{"compound": "BaLuPt", "space_group": "P4/nmm", "method": "PBEsol, harmonic", "lowest optical phonon at Γ (negative if imaginary) by PBEsol [cm⁻¹]": 27, "highest phonon at Γ without the LO shift by PBEsol [cm⁻¹]": 136, "lowest phonon among the waves that double the cell (negative if imaginary) by PBEsol [cm⁻¹]": -10, "most imaginary phonon (negative, or 0 if there is none) by PBEsol [cm⁻¹]": -10, "top of the phonon spectrum by PBEsol [cm⁻¹]": 145}
{"compound": "Cs2Cd2O3", "space_group": "C2/m", "method": "PBEsol, harmonic", "lowest optical phonon at Γ (negative if imaginary) by PBEsol [cm⁻¹]": 43, "highest phonon at Γ without the LO shift by PBEsol [cm⁻¹]": 551, "lowest phonon among the waves that double the cell (negative if imaginary) by PBEsol [cm⁻¹]": -17, "most imaginary phonon (negative, or 0 if there is none) by PBEsol [cm⁻¹]": -17, "top of the phonon spectrum by PBEsol [cm⁻¹]": 581}
{"compound": "Na2CaCl4", "space_group": "Pbam", "method": "PBEsol, harmonic", "lowest optical phonon at Γ (negative if imaginary) by PBEsol [cm⁻¹]": 42, "highest phonon at Γ without the LO shift by PBEsol [cm⁻¹]": 279, "lowest phonon among the waves that double the cell (negative if imaginary) by PBEsol [cm⁻¹]": 28, "most imaginary phonon (negative, or 0 if there is none) by PBEsol [cm⁻¹]": 0, "top of the phonon spectrum by PBEsol [cm⁻¹]": 295, "mean phonon frequency by PBEsol [cm⁻¹]": 143}
{"compound": "BaRh3AlP2", "space_group": "P4/nmm", "method": "PBEsol, harmonic", "lowest optical phonon at Γ (negative if imaginary) by PBEsol [cm⁻¹]": 42, "highest phonon at Γ without the LO shift by PBEsol [cm⁻¹]": 391, "lowest phonon among the waves that double the cell (negative if imaginary) by PBEsol [cm⁻¹]": 22, "most imaginary phonon (negative, or 0 if there is none) by PBEsol [cm⁻¹]": 0, "top of the phonon spectrum by PBEsol [cm⁻¹]": 399, "mean phonon frequency by PBEsol [cm⁻¹]": 208}